Calculated properties

Calculations on the (100) tetragonal AcNaPb2S4 surface (I4/mmm) (8.9 Å film) with PET-OMat-S (machine-learned potential) yield an E_surf of 0.31 J/m^2.
With PBEsol, we obtain for tetragonal Cu5NiSb2 (I4/mmm) a density of states within about 0.4 eV of the Fermi energy of 0.381 states/eV per atom and a Ni3Sb–Cu3Sb mixing energy (Pm-3m endmembers as reference) of 2.332 meV atom⁻¹.
With PBEsol, we obtain for tetragonal FeNiSn2V2 (I-42d) a ΔEf of -0.14 eV per atom.
With PET-OMat-S (machine-learned potential), we obtain for tetragonal FePdPt4 (P4/mmm) a cell volume per atom of 15.0 Å³ per atom.
With PBEsol, we obtain for a neutral As vacancy (V_As) (site 1 of 3) in monoclinic As3GaIn6P4 (Cm) (28-atom cell, from the pure elements) (remark: doubtful: it relaxed to a cell whose proportions differ from the given one's by over 8%) a formation enthalpy of 2.51 eV.
With DSH, we obtain for a Ta substitutional on Cd (Ta_Cd) in stannite-type CdCu2SiTe4 (20% Ta) a total magnetization of the cell of 1 Bohr magnetons and a maximum site-projected spin moment of 0.990 Bohr magnetons.
Calculations on a Pb substitutional on Ge (Pb_Ge) in monoclinic GeLaPtSi (P2_1/m) (1 in 8) with r2SCAN yield a lattice constant a of 4.370 angstrom, a b-axis lattice constant of 4.367 angstrom, a c of 8.968 angstrom, a ⟨d⟩ from the doped site to its 3 NNs of 2.720 angstrom and a change in cell volume per atom of 1.907 %.
Calculations on the (001) orthorhombic AuPd4 surface (Immm) (20.8 Å film) with r2SCAN yield a density of states within about 0.2 eV of the Fermi energy of 1.742 states/eV per atom.
With r2SCAN+D3(BJ)-ATM, we obtain for a Lu substitutional on Ti (Lu_Ti) in monoclinic Ba2O4Ti (1 in 4) (remark: doubtful: it includes the strain energy of another functional's geometry) a substitution energy E_sub of 3.64 eV.
With HSE06+D3(BJ), we obtain for a sheet of ZrS2Br2 (P-1) (1 layer) an electron affinity of 4.28 eV.
Calculations on TaRuNiPt (Pmmm) with PBEsol yield a cell volume per atom of 13.9 Å³ per atom.
Calculations on a neutral Ti vacancy (V_Ti) (5-fold site) in monoclinic O8SiTi3 (Cm) (36-atom cell) with HSE06 yield a theoretical highest occupied to lowest unoccupied eigenvalue gap of 2.090 eV, a total magnetization of the cell of 2 Bohr magnetons and a maximum site-projected spin moment of 1.495 Bohr magnetons.
Calculations on a neutral Br vacancy (V_Br) in cubic AgBr6Fr2La (Fm-3m) (40-atom cell) with HISS yield a theoretical max. energy gap near EF of 2.074 eV, a theoretical highest occupied to lowest unoccupied eigenvalue gap of 1.523 eV, a total magnetization of the cell of 1 Bohr magnetons and a maximum site-projected spin moment of 0.336 Bohr magnetons.
Calculations on a neutral Pd vacancy (next to 8 Pd and 4 Ti) in ScTiPd6 (P4/mmm) (32-atom cell) with AM05 (remark: doubtful) yield a density of states within about 0.4 eV of the Fermi energy of 0.514 states/eV per atom.
With rVV10, we obtain for rhombohedral HfPt2S6 (R-3) (remark: doubtful) an effective mass of electrons of 0.74 m₀.
Calculations on a Si substitutional on Fe (Si_Fe) (next to 8 Fe) in D03 Fe3Ga (16.7% Si) with LDA yield a density of states within about 0.4 eV of the Fermi energy of 0.901 states/eV per atom, an electron spin polarization in an energy window around EF of 15.07 %, a total magnetization of the cell of 2.593 Bohr magnetons and a maximum site-projected spin moment of 2.122 Bohr magnetons.
With PBEsol, we obtain for monoclinic Ge8Pd5Pt (P2/m) a density of states within about 0.4 eV of the Fermi energy of 0.361 states/eV per atom and a Pt3Ge4–Pd3Ge4 mixing energy (R-3m endmembers as reference) of -2.357 meV atom⁻¹.
Calculations on cubic CrF6La (Fm-3m) with PBEsol+U (remark: without LO-TO splitting) yield a maximum zone-center phonon frequency (no LO-TO splitting) of 628 cm-1.
With HSE12s, we obtain for the (11-20) rhombohedral Fe3MnNi surface (R3m) (6.1 Å film) a theoretical band gap of 0.00 eV.
With AM05, we obtain for Ga2Mg3Bi3 (Fmmm) a theoretical band gap of 0.00 eV.
Calculations on ZrCuSiAs (P4/nmm) with PET-OMat-S (machine-learned potential) yield a cell volume per atom of 16.3 Å³ per atom.
Calculations on TiAl2 (Pmmn) with LDA yield a density of states within about 0.2 eV of the Fermi energy of 0.733 states/eV per atom.
With r2SCAN, we obtain for a neutral Sc vacancy (V_Sc) in tetragonal Ca2PSb2Sc2 (I4/mmm) (35-atom cell, from the pure elements) a formation enthalpy of 0.73 eV.
With PBEsol, we obtain for monoclinic Mo4TaW3 (P2/m) a cell volume per atom of 15.7 Å³ per atom.
Calculations on an Y substitutional on Sn (Y_Sn) in α-OSn (1 in 16) with r2SCAN (remark: doubtful: it includes the strain energy of another functional's geometry) yield a substitution energy E_sub of -3.40 eV.
With HSE06, we obtain for monoclinic Ba3O8Sr3Ti (C2/m) a ΔEf of -2.81 eV per atom.
Calculations on HfAu (Pmma) with r2SCAN yield a lattice constant a of 4.821 angstrom, a b-axis lattice constant of 3.180 angstrom, a c of 4.989 angstrom, a D_calc of 16.30 g/cm^3, an average nearest-neighbour interatomic distance of 2.887 angstrom and a mean interatomic distance between hafnium and its 12 nearest neighbouring atoms of 3.028 angstrom.
With r2SCAN+SOC, we obtain for a neutral Sc vacancy (V_Sc) (next to 12 Al and 4 Sc) in monoclinic Al8LaSc3 (Cm) (36-atom cell) a density of states within about 0.4 eV of the Fermi energy of 0.526 states/eV per atom.
With PBEsol, we obtain for tetragonal MnPd3Pt4 (I4/mmm) a lattice constant a of 3.863 angstrom, a c of 15.62 angstrom, a D_calc of 16.45 g/cm^3, an average nearest-neighbour interatomic distance of 2.718 angstrom and a mean interatomic distance between manganese and its 12 nearest neighbouring atoms of 2.720 angstrom.
Calculations on a P substitutional on Sb (P_Sb) in a sheet of BO3Sb (1 in 6) with r2SCAN yield a theoretical max. energy gap near EF of 3.830 eV and a theoretical highest occupied to lowest unoccupied eigenvalue gap of 3.830 eV.
Calculations on a neutral Se vacancy (V_Se) (site 1 of 3) in orthorhombic NbS2Se6W3 (Imm2) (24-atom cell, from the pure elements) with HSE06+D3(BJ) (remark: doubtful: it includes the strain energy of another functional's geometry) yield a formation enthalpy of 3.28 eV.
Calculations on a (001) surface slab of CdF6Hf (about 8 Å thick) with r2SCAN yield an electron affinity of 4.19 eV.